DFT results

Hf2N2Se in Immm, (100) surface, 5.3 Å film / HLE16 / work function φ: 4.91 eV
monoclinic Ta2NbMo2S10 in Cm, freestanding sheet, 2 ML / rVV10 / work function φ: 6.04 eV
DyTiGe, (001)-oriented slab, around 8 angstroms thick, outermost dysprosium swapped out for scandium / rev-vdW-DF2+U / work function φ: 3.53 eV
orthorhombic Sc3Si in Pnma, (100)-oriented surface, slab thickness = 10.7 Å / DFT-PBEsol / work function φ: 3.62 eV
trigonal NiAu2Sb6 in P-31m, (11-20)-oriented surface, slab thickness = 13.6 Å / DFT-HSE06 / work function φ: 4.72 eV
orthorhombic FeCo6Ni5 in Immm, (001)-oriented surface, slab thickness = 5.2 Å / DFT-r2SCAN / work function φ: 4.58 eV
Y5AsSb4 in I4/mmm, (100) surface, 8.6 Å film / DFT-r2SCAN / work function φ: 3.90 eV
tetragonal Mg4Ag5Sn in P4/mmm, (110)-oriented surface, slab thickness = 4.8 Å / DFT-HSE06 / work function φ: 3.93 eV